Computed values

loss of SiF2 from F2(H3SiO)Si–SiF3 / MP2 (Psi4, basis: cc-pwCVTZ) / net energy change on reaction 1.225 eV
the reaction of HF with (H3C)3Si-OCH3 / CCSD(T) (Psi4, basis: def2-TZVPD) / net energy change on reaction -0.394 eV